Computed values

ZnAl<sub>4</sub>O<sub>7</sub> in #15, neutral Al vacancy defect (VAl) (site 2 of 2), 48-atom supercell
functional: TPSS
remark: doubtful
cell spin magnetic moment: 1 μ_B
largest single-site spin moment (m<sub>max</sub>): 0.630 μ_B

LiH3NI in P21, neutral H vacancy (site 2 of 3), 48-atom cell
functional: rVV10
cell spin magnetic moment: 1 μ_B
largest single-site spin moment (m<sub>max</sub>): 0.286 μ_B

Mg<sub>2</sub>Cd<sub>4</sub>Se<sub>3</sub>Te<sub>3</sub> in #8, substitutional Sb impurity at the Mg site (SbMg) (next to 3 Se and 1 Te), 1/6 substitution
functional: mBEEF
cell spin magnetic moment: 1 μ_B
largest single-site spin moment (m<sub>max</sub>): 0.305 μ_B

Ga<sub>7</sub>AlTe<sub>3</sub>Se<sub>5</sub> in #156, substitutional Cl impurity at the Se site (ClSe) (site 4 of 5), 6.67% Cl doping
functional: HSE06+D3(BJ)
remark: doubtful
cell spin magnetic moment: 1 μ_B

Zn8S3Se4Te in Pm, Sb substituting for S (site 1 of 3), 1 in 6
functional: PBEsol+D3(BJ)
remark: doubtful
cell spin magnetic moment: 0.448 μ_B
largest single-site spin moment (m<sub>max</sub>): 0.172 μ_B

Bi3Te2S in P-3m1, Cr substituting for Bi (next to 3 Bi), 1 in 18
functional: rVV10
remark: doubtful: the moment doesn't fit the electron count, so bands are partly filled on this k-mesh
cell spin magnetic moment: 3.222 μ_B
largest single-site spin moment (m<sub>max</sub>): 3.628 μ_B

KNiAu3C6N6 in P312, Ge substituting for C, 1 in 12
functional: optPBE-vdW
cell spin magnetic moment: 4.001 μ_B
largest single-site spin moment (m<sub>max</sub>): 1.597 μ_B

Cd<sub>3</sub>Zn<sub>4</sub>S<sub>3</sub>Te<sub>4</sub> in #160, substitutional Bi impurity at the S site (BiS) (site 2 of 3), 1/9 substitution
functional: r2SCAN+D3(BJ)-ATM
remark: doubtful: the moment doesn't fit the electron count, so bands are partly filled on this k-mesh
cell spin magnetic moment: 0.721 μ_B
largest single-site spin moment (m<sub>max</sub>): 0.153 μ_B

Mg<sub>2</sub>CdSe<sub>3</sub> in #9, substitutional As impurity at the Se site (AsSe) (site 3 of 3), 5.56% As doping
functional: r2SCAN+D3(BJ)
cell spin magnetic moment: 1 μ_B
largest single-site spin moment (m<sub>max</sub>): 0.321 μ_B

beta-MgMoO<sub>4</sub> in #12, substitutional Pb impurity at the Mo site (PbMo) (site 1 of 2), 1/4 substitution
functional: WC
cell spin magnetic moment: 2 μ_B
largest single-site spin moment (m<sub>max</sub>): 0.487 μ_B

CrSbSe in #198, neutral Sb vacancy defect (VSb), 24-atom supercell
functional: mBJ
cell spin magnetic moment: 25 μ_B
largest single-site spin moment (m<sub>max</sub>): 3.318 μ_B

Ge<sub>2</sub>As<sub>2</sub>Te<sub>5</sub> in #164, substitutional Re impurity at the Ge site (ReGe), 12.5% Re doping
functional: HSE06
remark: doubtful
cell spin magnetic moment: 1 μ_B
largest single-site spin moment (m<sub>max</sub>): 0.780 μ_B

TlSbO<sub>3</sub> in #148, substitutional F impurity at the O site (FO), 1/18 substitution
functional: BLYP
cell spin magnetic moment: 1 μ_B
largest single-site spin moment (m<sub>max</sub>): 0.278 μ_B

PdSO4 in C2/c, P substituting for O (site 2 of 2), 1 in 32
functional: r2SCAN
cell spin magnetic moment: 1 μ_B
largest single-site spin moment (m<sub>max</sub>): 0.322 μ_B

GaAlPSb in P2/m, neutral Ga-on-P antisite, 32-atom cell
functional: r2SCAN
remark: doubtful: the moment doesn't fit the electron count, so bands are partly filled on this k-mesh
cell spin magnetic moment: 0.535 μ_B
largest single-site spin moment (m<sub>max</sub>): 0.068 μ_B

Na<sub>4</sub>NpO<sub>5</sub> in #87, neutral O vacancy defect (VO) (6-fold site), 30-atom supercell
functional: LDA+U
cell spin magnetic moment: 5 μ_B
largest single-site spin moment (m<sub>max</sub>): 1.623 μ_B